Crystal	Space group	Functional	Result
Ga₃Hf₂	Fdd2	r²SCAN	interband imaginary permittivity ε″ at 3 eV 16; interband imaginary permittivity ε″ at 5 eV 12
YCuGa6	P4/mmm	r²SCAN	interband imaginary permittivity ε″ at 3 eV 23; interband imaginary permittivity ε″ at 5 eV 6.3
PrFe2Ge2	I4/mmm	r²SCAN	interband imaginary permittivity ε″ at 0.5 eV 29; interband imaginary permittivity ε″ at 0.75 eV 25; interband imaginary permittivity ε″ at 1 eV 28; interband imaginary permittivity ε″ at 1.25 eV 28; interband imaginary permittivity ε″ at 1.5 eV 21; interband imaginary permittivity ε″ at 2 eV 13
Ba₂Pd₄ScSn₃	P4̄m2	r²SCAN	interband imaginary permittivity ε″ at 3 eV 7.1; interband imaginary permittivity ε″ at 5 eV 6.1
Ru₃V	Pmm2	r²SCAN	interband imaginary permittivity ε″ at 3 eV 30; interband imaginary permittivity ε″ at 5 eV 11
AlPt₃Zn₂	P3̄m1	r²SCAN	interband imaginary permittivity ε″ at 3 eV 8.4; interband imaginary permittivity ε″ at 5 eV 5.5
Al₁₄MgZn	Amm2	r²SCAN	interband imaginary permittivity ε″ at 3 eV 4.4; interband imaginary permittivity ε″ at 5 eV 1.0
Rh5SnSi	P4/mmm	r²SCAN	interband imaginary permittivity ε″ at 3 eV 17; interband imaginary permittivity ε″ at 5 eV 7.2